Formula  Symmetry  System  Theory  Remark  Result
ScNb4  C2/m  -  MACE-MPA-0 (machine-learned potential)  without LO-TO splitting  top zone-centre optical mode 173 1/cm
CdHg2Zn2Te5  R3m  -  HSE06  -  theoretical E_g^dir 0.864 eV
Zn7Se6Te  R3m  -  WC  doubtful: it includes the strain energy of another functional's geometry  formation energy -0.5 eV atom⁻¹
Zr3S2Se2Te2  P-3m1  P-3m1 ordering, 0% unlike pairs  LDA  -  theoretical E_g 0.0 eV
MnFeGe  Pmmn  +0.8% biaxial strain in the (001) plane  LDA  -  density of states N(E) averaged over approximately E_F ± 0.2 eV 0.718 states/eV per atom; spin polarisation near the Fermi level -23.10 %; largest atomic spin magnetic moment 2.487 Bohr magnetons; magneto-crystalline anisotropy energy per atom (positive values indicate an easy axis) -0.056 meV per atom; volumetric magnetocrystalline anisotropy K_mc (positive for easy axis, negative for easy plane) -0.740 MJ/m³; orbital magnetic moment of the most magnetic element 0.035 Bohr magnetons
NbMoN2  P-6m2  -  HSE06  -  formation energy -0.7 eV atom⁻¹
HfZrSi2C4  P3m1  +1.5% biaxial strain parallel to (0001)  HSE06  -  theoretical E_g^dir 1.641 eV; median energy of optical transitions 5.024 eV
Nb2As2P  Cm  -  AM05  doubtful: it includes the strain energy of another functional's geometry  formation energy -0.6 eV atom⁻¹